Simulation summary

| formula | space group | case | theory | remark | ΔP_min, lowest principal value of the transition-state elastic dipole tensor less the orientational average of the ground-state one (P > 0 for expansion) [eV] | middle eigenvalue of ΔP = P_saddle − ⟨P_ground state⟩, with ⟨ ⟩ the average over orientations (positive for lattice expansion) [eV] | largest principal value of the saddle-point elastic dipole tensor relative to the orientationally averaged ground-state dipole tensor (positive for lattice expansion) [eV] |
|---|---|---|---|---|---|---|---|
| α-quartz GeO2 | P3121 | Al hopping between interstitial positions, path: the lowest for long-range travel, charge +1 | r²SCAN | not checked against measurements | -11.4 | -6.9 | -4.4 |